Computed values

Compound	Space group	Case	Functional	Typical distance from B to the nearest B [Å]	Typical distance from B to the nearest N [Å]	Typical distance from B to the nearest Zr [Å]	Typical distance from N to the nearest N [Å]	Typical distance from N to the nearest Zr [Å]	Typical distance from Zr to the nearest Zr [Å]
ZrN (zirconium nitride)	Fm-3m, No. 225	random substitution of nitrogen by boron, concentration 6% on the nitrogen sublattice, 2.9 per 100 sites overall	DFT-PBEsol	4.87	3.23	2.30	3.20	2.27	3.21